Si6H16O4P2 [P-1] by rVV10 → electron effective mass 0.66 electron masses
monoclinic Cu2SiS3, +3% biaxial strain in the (001) plane by HSE → electron effective mass 0.25 electron masses
Sc2NbB6 [P6/mmm], +5.4% shear strain between [11-20] and [1-100] by PBEsol+DMFT → largest lasting moment of a d shell in the paramagnet 0.063 μB, largest instantaneous moment of a d shell 1.672 μB, mass enhancement of the quasiparticles 1.022
Ta5NbS8 [Pm], at 4.5 GPa by r²SCAN → lattice constant a 9.446 Å, lattice constant b 3.341 Å, lattice constant c 9.451 Å, density 8.055 g/cm³, mean distance to the nearest neighbour 2.458 Å, shortest distance from Ta to its first shell of neighbours 2.439 Å
La2SbSe [Imma] by GGA-PBEsol → density of states within about 0.4 eV of the Fermi level 0.452 states/eV per atom, energy relative to the R-3m order 8.956 meV/atom
L12 PtCo3, -2.4% biaxial strain in the (110) plane, other dimensions held by GGA-PBEsol → orbital moment of the most magnetic element 0.064 μB, energy relative to the unstrained cell 26.64 meV/atom, mean in-plane stress, positive in tension -15.40 GPa
MgAg2Mn2O6 [R-3] by HSE → lattice constant a 5.012 Å, lattice constant c 17.53 Å, density 5.825 g/cm³, mean distance to the nearest neighbour 2.025 Å
BePbPSb [Cc] by PET-MAD-S 1.6 (machine-learned potential) → shear modulus (Hill average) 31.17 GPa, Young's modulus (Hill average) 78.95 GPa, Poisson's ratio (Hill average) 0.266, longitudinal speed of sound in a polycrystal 3.976 km/s, transverse speed of sound in a polycrystal 2.244 km/s, elastic Debye temperature 255.0 K